MgNi2O8P2 in C2/c, monoclinic
functional: r²SCAN+U
distance to the next valence band of its spin: 0.00 eV

FeI4Li in P-42c, tetragonal
functional: r²SCAN+U+rVV10
distance to the next valence band of its spin: 0.12 eV

Cd2CoO4 in P21/c, monoclinic
functional: r²SCAN+U
distance to the next valence band of its spin: 0.00 eV

CuC2O4·3H2O in Pcca, orthorhombic
functional: r²SCAN+rVV10
distance to the next valence band of its spin: 0.00 eV

Fe2GeO5 in Cmcm, orthorhombic
functional: r²SCAN+U
distance to the next valence band of its spin: 0.00 eV

Ca2H6V in Fm-3m, cubic
functional: r2SCAN meta-GGA
distance to the next valence band of its spin: 0.00 eV

Br4F2K2Nb in C2/m, monoclinic
functional: r²SCAN+rVV10
distance to the next valence band of its spin: 1.42 eV

SrFe3(P2O7)2 in P21/c
functional: r²SCAN+U
distance to the next valence band of its spin: 0.07 eV

Cs2MoBr2F4 in I4/mmm
functional: r²SCAN+U+rVV10
distance to the next valence band of its spin: 0.00 eV

olivine FeMnO4Si
functional: r²SCAN+U
distance to the next valence band of its spin: 0.03 eV

CsF6Na2Pu in R3, rhombohedral
functional: r2SCAN meta-GGA
distance to the next valence band of its spin: 0.12 eV

PuScSe4Tl2 in P2/m, monoclinic
functional: r²SCAN+rVV10
distance to the next valence band of its spin: 0.00 eV